Computed values

Calculations on PbPdBr6 (space group C2/c) with r2SCAN+rVV10 yield an average partial charge on lead by Bader partitioning of 1.24 e, an average partial charge on palladium by Bader partitioning of 0.70 e and an average partial charge on bromine by Bader partitioning of -0.32 e.